Calculated properties

| Formula | System | Functional | Remark | Mean bond distance of the stretching bonds [Å] |
|---|---|---|---|---|
| amorphous SiO₂ with a surface OH density of 4.1 nm⁻² | band of the symmetric Si-O stretch of OH bonded to Si (mixed with the motion of the slab's own bonds; one mode per cell) at the reacting site after the step O-H* + SiMe3Cl → O-SiMe3* + HCl, 1.5 nm² cell | PBEsol | one small patch, and a learned potential made the glass; the product may have lower forms | 1.635 |
| Si(001)-(2×1):H surface (termination intact outside the sites involved) | band of the symmetric Sn-H stretch of SnH3 bonded to Ge (one mode per cell) at the reacting site after the step SnH4(g) → SnH3* + H* (at the two atoms of one dimer (bare Ge and bare Ge)), 2.4 nm² cell | PBEsol | the product may have lower forms | 1.716 |